Computed values

Crystal; Symmetry; System; Functional; Remark; Surface energy [J/m²]
Pt2NiCuAl5; P3m1; (11-20) surface, 8.1 Å film; r²SCAN; doubtful: it includes the strain energy of another functional's geometry; 1.44
LiAlS2 (11-20); P3m1, No. 156; film thickness 9.4 Å; GGA-PBEsol; -; 0.33
Zn3SSeTe (11-20); P3m1, No. 156; film thickness 6.1 Å; GGA-PBE; -; 0.27
rock-salt MnO (110); Fm-3m, No. 225; film thickness 9.4 Å; GGA-PBE; not the ground state; 1.11
MnS2 (001); Pa-3, No. 205; film thickness 8.2 Å; GGA-PBE; doubtful: it includes the strain energy of another functional's geometry; 0.79
ordered RuP0.5As0.5 (010); Pmc21, No. 26; film thickness 19.4 Å; vdW-DF-cx; doubtful: it includes the strain energy of another functional's geometry; 2.40
CoSbS; P213; (001) surface, 5.8 Å film; GGA-PBEsol; -; 0.93
BaNi2P2; I4/mmm; (100) surface, 5.9 Å film; MACE-MPA-0 (machine-learned potential); -; 0.90
ZrNbN2 (11-20); P-6m2, No. 187; film thickness 9.1 Å; GGA-PBEsol; -; 2.69
Sc2Se3 (010); Pnma, No. 62; film thickness 3.8 Å; r²SCAN; doubtful: it includes the strain energy of another functional's geometry; 0.29
Nb3W; Fm-3m; (110) surface, 9.2 Å film; PW91; doubtful: it includes the strain energy of another functional's geometry; 2.30
TiW (100); Cmmm, No. 65; film thickness 9.4 Å; GGA-PBEsol; -; 2.91